Simulation summary

We ran r2SCAN+rVV10 on GaAlSe3 (Cc) (at 300 K) and found that its Λ_median of heat-carrying phonons is 88 nm, its median v_g (heat carriers) is 2.2 km/s and its thermal-conductivity-weighted median phonon lifetime is 37 ps. When free carriers (electrons) in CaP2Ru2 (I4/mmm) is calculated with HSE06 with spin–orbit coupling, the Seebeck coefficient S at T = 600 K and doping concentration 1e+18 cm⁻³ is -2 μV K⁻¹, the Seebeck coefficient S at T = 600 K and doping concentration 1e+19 cm⁻³ is -2 μV K⁻¹, the Seebeck coefficient S at T = 600 K and doping concentration 1e+20 cm⁻³ is -2 μV K⁻¹ and the Seebeck coefficient S at T = 600 K and doping concentration 1e+21 cm⁻³ is -2 μV K⁻¹.